Computed values

Crystal	Space group	System	Theory	Remark	Cleavage energy [J/m²]
HfSSe	P3m1	sheet, 1 layer	SevenNet-0+D3(BJ) (machine-learned potential)	-	0.44
monoclinic Hf2 S3 Se3 Zr1	Cm	isolated sheet, 1 layer	vdW-DF-C09	-	0.44
1T-PtSe2	P-3m1	sheet, 1 layer	PBE	doubtful: it includes the strain energy of another functional's geometry	-0.11
rhombohedral bismuth telluride	R-3m	isolated sheet, 1 layer	MACE-MPA-0+D3(BJ) (machine-learned potential)	-	0.49